{"compound": "pristine RuAl (110) facet", "system": "Al atom (in C2H6Al; bonded to 2 C, and to 2 Ru of the surface) of reacted AlHMe2 (split into C2H6Al (on Ru) and H (on Ru)), adsorbed at a surface density of 1.00 × 10¹⁴ per cm²", "method": "r2SCAN+rVV10", "remark": "other products may be lower", "minimum bond distance r_min(Al–C) [Å]": 1.95, "maximum Al–C bond length [Å]": 2.20, "minimum Al–Ru bond distance to the substrate [Å]": 2.45, "maximum Al–Ru bond distance to the substrate [Å]": 2.46, "vertical position with respect to the top non-H surface atom prior to adsorption [Å]": 2.0}
{"compound": "Li2PdSb", "space_group": "F-43m, No. 216", "system": "after r2SCAN structural relaxation", "method": "LAK + Boltzmann transport with a constant mean free path", "remark": "the same calculation in r2SCAN missed its lab check", "ordinary Hall coefficient for ω_cτ ≪ 1 at 295 K (R_H < 0 for electrons) [×10⁻¹⁰ m³/C]": 2.57}
{"compound": "free pair of neutral nitrogen and silicon atoms", "system": "lowest-energy spin-unrestricted solution found", "method": "scalar-relativistic r2SCAN", "spin-squared expectation value ⟨S²⟩ at 0.9 Å": 0.76, "spin-squared expectation value ⟨S²⟩ at 1 Å": 0.76, "spin-squared expectation value ⟨S²⟩ at 1.1 Å": 0.76, "spin-squared expectation value ⟨S²⟩ at 1.2 Å": 0.76, "spin-squared expectation value ⟨S²⟩ at 1.3 Å": 0.76, "spin-squared expectation value ⟨S²⟩ at 1.4 Å": 0.77}
{"compound": "a free-standing (011) film of 8 cation layers cut from polar orthorhombic (Pca21) HfO2", "system": "polar axis c, with 3 × (O added as a peroxide) on each face per 37 Å² cell", "method": "r2SCAN+rVV10", "remark": "not checked against measurements", "mean bond length of peroxide O bound to 3 cations (at the polarization's positive face) [Å]": 2.23, "mean Bader charge of peroxide O bound to 3 cations (at the polarization's positive face) [e]": -0.78}
{"compound": "gas-phase dissociative electron attachment e⁻ + Ge(OMe)3 → Ge(OMe)2⁻ + OCH3", "method": "CCSD(T)//ωB97X-D3(BJ)", "remark": "not checked against measurements", "reaction threshold energy from thermochemistry at 0 K [eV]": 1.34}
{"compound": "individual Cu adatom on Ta(110) at +1.5% (tensile) in-plane biaxial strain", "method": "transition-state theory on RPBE with r2SCAN+rVV10's prefactor", "remark": "not checked against measurements", "Γ_hop per path in the easiest direction at 25 °C [s⁻¹]": 1.3e+07, "Γ_hop per path in the easiest direction at 100 °C [s⁻¹]": 1.3e+08, "Γ_hop per path in the easiest direction at 250 °C [s⁻¹]": 1.7e+09, "Γ_hop per path in the easiest direction at 400 °C [s⁻¹]": 7.3e+09}
{"compound": "180° polarization domain wall on the (010) plane of orthorhombic ZrO2 (space group No. 29, Pca2_1)", "system": "locally Pbca wall with reversed tetragonal pattern and polar layers in register, biaxial strain -1% across the polar axis", "method": "r2SCAN+rVV10", "remark": "not checked against measurements", "calculated band gap E_g (of a single domain, on the supercell's k-mesh) [eV]": 4.4, "calculated band gap E_g (with the walls, on the supercell's k-mesh) [eV]": 4.4, "ΔE_v (relative to single domain) [eV]": -0.01, "conduction band minimum relative to that of a single domain [eV]": -0.04}
{"compound": "dried amorphous SiO2, with strained, exposed Si and 1.4 free OH per nm²", "system": "C atom (in CH3; bonded to 3 H, and to Si of the surface) of reacted HfCp2Me2 (split into C11H13Hf (on O) and CH3 (on Si)), coverage 0.69 per nm²", "method": "r2SCAN ΔSCF on r2SCAN+rVV10 geometries", "remark": "its lab check passed, but had no case like this; one small patch, and a learned potential made the glass; the surface is metastable, as it has a lower form; other products may be lower", "E_B(C 1s) (adsorbate-free surface E_vac = 0, calibrated to one experimental line) [eV]": 289.99}
{"compound": "rutile TiO2", "space_group": "P42/mnm", "system": "Fe on Ti's site, charge +1, spin 3/2, about C2v symmetry, nucleus: O with 3 Ti at 1.88 to 2.20 Å, 4.34 Å from the atom with the most spin", "method": "PBEsol on HSE06 geometries", "remark": "this charge is never the stable one; the ground state is unsure", "a_iso(¹⁷O) [MHz]": 0.17, "b(¹⁷O) in A∥ = a + 2b [MHz]": 0.19, "¹⁷O quadrupolar coupling constant C_Q [MHz]": -2.02, "∫(ρ↑ − ρ↓) dV over the atom's Voronoi cell [electrons]": -0.001}
{"compound": "AlCl2(ads) on NiAl(110) with Al/Ni termination", "method": "rev-vdW-DF2", "adsorbate net charge from Bader charge analysis [e]": 0.25, "adsorption-induced work function change at a coverage of one adsorbate per 0.94 nm² [eV]": 0.45, "wavenumber of the stiffest harmonic adsorbate mode [cm-1]": 516}
{"compound": "amorphous InGaZnO4 of low density (5.24 g/cm³)", "system": "O atom (bonded to 2 In and 1 Zn; 3.94 Å from the defect) at an O vacancy (charge 0; the missing O was bonded to 3 In and 1 Zn; nearest metals In at 1.5 Å, In at 2.0 Å, Zn at 2.8 Å, In at 2.8 Å and In at 3.3 Å)", "method": "LAK on r2SCAN geometries", "remark": "such values missed their lab check; a learned potential made the glass", "¹⁷O quadrupole coupling C_Q (eQV_zz/h) [MHz]": 3.76}
{"compound": "reaction Ti(N(CH3)2)Cl2* → TiCl2* + N(CH3)2* on Si-terminated C54-TiSi2(111)", "method": "rev-vdW-DF2", "r(Ti···N) of the scissile bond in the transition structure [Å]": 2.78, "abs(ν_imag) at the TS, rigid slab [cm-1]": 27, "Bader charge on the adsorbate in the transition state (net) [e]": -0.52, "zero-point energy correction to the forward activation energy [eV]": -0.02}